Computed values

Si2GeO6 (C222) was studied in rigid-ion Morse (force field) (remark: doubtful: the cell and its end members may not have kept one structure), where its energy relative to the composition-weighted average of SiO2 and GeO2 in their P6222 forms equals 7.223 meV/atom.